Calculations on ZrSnS2Se2 (Pm) with PET-OMat-S+D3(BJ) (machine-learned potential) (remark: without LO-TO splitting) yield an ω_max(Γ) of 313 cm⁻¹. With DFT-PBE, we obtain for Ni3Al2Sb2 (Cm) (remark: without LO-TO splitting) an ω_max(Γ) of 294 cm⁻¹. Calculations on ordered Mg0.25Cd0.25Zn0.5Te (Cm) with DFT-PBEsol (remark: without LO-TO splitting) yield an ω_max(Γ) of 264 cm⁻¹. With PET-OMat-S (machine-learned potential), we obtain for ZrTi2N3 (Immm) (remark: without LO-TO splitting) an ω_max(Γ) of 551 cm⁻¹. Calculations on PtPdGeSi (Pmc21) with PET-MAD-S 1.6 (machine-learned potential) (remark: without LO-TO splitting) yield an ω_max(Γ) of 341 cm⁻¹. With DFT-PBEsol, we obtain for In2PSb (R3m) (remark: without LO-TO splitting) an ω_max(Γ) of 293 cm⁻¹. Calculations on Pb2SnS2Te (P3m1) with DFT-PBE (remark: without LO-TO splitting) yield an ω_max(Γ) of 212 cm⁻¹. With DFT-PBEsol, we obtain for ZrNb2CN2 (Immm) (remark: without LO-TO splitting) an ω_max(Γ) of 674 cm⁻¹. With PET-MAD-S 1.6+D3(BJ) (machine-learned potential), we obtain for SnPtS2Se2 (C2/m) (remark: without LO-TO splitting) an ω_max(Γ) of 322 cm⁻¹. Calculations on ordered In0.6Ga0.2Al0.2P (R3m) with DFT-PBEsol (remark: without LO-TO splitting) yield an ω_max(Γ) of 436 cm⁻¹. Calculations on ordered SnSe1.25S0.75 (Cm) with MACE-MPA-0+D3(BJ) (machine-learned potential) (remark: without LO-TO splitting) yield an ω_max(Γ) of 285 cm⁻¹. Calculations on MnCuInAl (P4mm) with SevenNet-0 (machine-learned potential) (remark: without LO-TO splitting) yield an ω_max(Γ) of 299 cm⁻¹.